{"formula": "half-Heusler ScPtSb", "xc": "DFT-PBEsol", "lowest optical phonon at the zone centre (negative if imaginary) [cm⁻¹]": 158.0}
{"formula": "Al2NP", "sg": "R3m", "case": "-0.5% uniaxial strain along [1-100]", "xc": "DFT (LDA)", "lowest optical phonon at the zone centre (negative if imaginary) [cm⁻¹]": 153.4}
{"formula": "WMo3", "sg": "Cmmm", "case": "-4.5% uniaxial strain along [010], other dimensions held", "xc": "EAM (force field)", "lowest optical phonon at the zone centre (negative if imaginary) [cm⁻¹]": 97.35}
{"formula": "InGa3AlAs5", "sg": "R3m", "xc": "PET-OMat-S (machine-learned potential)", "lowest optical phonon at the zone centre (negative if imaginary) [cm⁻¹]": 36.23}
{"formula": "CdZnSn2O6", "sg": "R3", "xc": "DFT-PBE", "lowest optical phonon at the zone centre (negative if imaginary) [cm⁻¹]": 97.04}
{"formula": "beta-GaN", "case": "+2.4% uniaxial strain along [001]", "xc": "DFT (LDA)", "lowest optical phonon at the zone centre (negative if imaginary) [cm⁻¹]": 542.6}
{"formula": "α-Co", "sg": "P63/mmc", "xc": "EAM (force field)", "lowest optical phonon at the zone centre (negative if imaginary) [cm⁻¹]": 163.5}
{"formula": "Cd2SeTe", "sg": "P-4m2", "case": "-0.8% biaxial strain in the (001) plane", "xc": "PET-OMAD-S+D3(BJ) (machine-learned potential)", "lowest optical phonon at the zone centre (negative if imaginary) [cm⁻¹]": 28.06}
{"formula": "BAs", "sg": "P63mc", "case": "on the lattice of BP", "xc": "PET-OMAD-S (machine-learned potential)", "lowest optical phonon at the zone centre (negative if imaginary) [cm⁻¹]": 93.54}
{"formula": "CdZn4O5", "sg": "Imm2", "xc": "MACE-MPA-0 (machine-learned potential)", "lowest optical phonon at the zone centre (negative if imaginary) [cm⁻¹]": 58.76}
{"formula": "La2InGaO6", "sg": "R3", "xc": "MACE-MPA-0 (machine-learned potential)", "lowest optical phonon at the zone centre (negative if imaginary) [cm⁻¹]": 113.2}
{"formula": "K3IBr2", "sg": "P-3m1", "xc": "DFT (LDA)", "lowest optical phonon at the zone centre (negative if imaginary) [cm⁻¹]": 55.09}